First-principles data

crystal, space group, system, method, result
HfPt8, I4/mmm, "neutral O interstitial, 27-atom cell", HSE06, DOS within ~0.4 eV of EF 0.699 states/eV per atom
In₃Al₃P₅Sb, Pm, "Ru substitutional on In (RuIn) (next to 4 P), 1 of 6 replaced", r²SCAN, unit-cell parameter a 5.767 Å; unit-cell parameter b 4.013 Å; c-axis lattice parameter 12.18 Å; average nearest-neighbor distance at the 4-coordinate dopant site 2.311 Å; change in cell volume per atom -2.916 %